Computed values

compound & space group & case & method & result \\
\hline
orthorhombic BiSbSe3 & Pnma & neutral Sb vacancy & r2SCAN+rVV10 & vacancy-induced change in total magnetic moment 1 μ_B \\
orthorhombic BBaBiO$_{4}$ & Pnma & - & HSE06 & calculated minimum vertical gap between the valence and conduction bands 5.14 eV; calculated fundamental gap including spin–orbit effects 4.74 eV \\
monoclinic Pt$_{5}$Te$_{4}$ & P2$_{1}$/c & - & LDA & net magnetic moment μ 0.00 Bohr magnetons per atom \\
δ-Al$_{3}$Ni$_{2}$ & P$\bar{3}$m1 & (01$\bar{1}$2) surface plane, spin polarization neglected & r2SCAN & surface formation energy 2.02 J m⁻² \\
orthorhombic Ca$_{3}$Ga$_{2}$Si$_{2}$ & Immm & - & r2SCAN & bulk modulus B$_{0}$ 55 GPa \\
cubic O$_{8}$SnZr$_{3}$ & P$\bar{4}$3m & (211) surface plane & r2SCAN & surface formation energy 1.39 J m⁻² \\
rhombohedral AlLi$_{6}$ & R$\bar{3}$m & - & r2SCAN & crystallographic density D$_{x}$ 0.88 g/cm³; energy relative to competing phases 22 meV atom⁻¹; cohesive energy 1.92 eV/atom; density of states at the Fermi level 0.43 per eV per atom \\
trigonal Mg$_{4}$O$_{9}$Sb$_{2}$ & P$\bar{3}$c1 & - & derived from HSE06, and from the study of self-trapping (r2SCAN, with the carrier's self-interaction removed), with any spin-orbit correction & calculated E$_{g}$ (incl. any SOC shift) − STH level depth 2.88 eV \\
InNbO4 & P2/c & - & HSEsol & formation energy per atom -2.41 eV/atom \\
orthorhombic In$_{2}$O$_{5}$Sn & Cmcm & - & HSE06 & calculated minimum vertical gap between the valence and conduction bands 3.09 eV; crystallographic density D$_{x}$ 6.32 g/cm³; energy relative to competing phases 42 meV atom⁻¹ \\
Ba8Au5 & C2/m & (20-1) surface & r2SCAN & surface formation energy 0.28 J m⁻² \\
rhombohedral Ni$_{3}$O$_{8}$SbZn$_{2}$ & R$\bar{3}$m & - & r2SCAN & highest magnetic moment on any atom 1.41 μ_B; μ$_{0M}$ 0.00 T; abs(P(E$_{F}$)) 0.00 %; E(lowest non-FM order) − E(FM) -8 meV per magnetic atom \\
HfNbN & P4/nmm & - & r2SCAN & net magnetic moment μ 0.00 Bohr magnetons per atom \\
Zn2GeSiN4 & P21 & - & HSE06 with spin-orbit coupling where it matters, at 300 K & conduction-band DOS effective mass from HSE06 0.29 m_e \\
monoclinic AsSe$_{2}$ & C2 & - & optB86b-vdW & net magnetic moment μ 0.00 Bohr magnetons per atom \\
orthorhombic CsTe$_{3}$YZn & Cmcm & - & an optimally tuned hybrid (PBE-based, with a spin-orbit correction) & calculated smallest vertical gap minus fundamental gap at the optimally tuned hybrid level 0.05 eV \\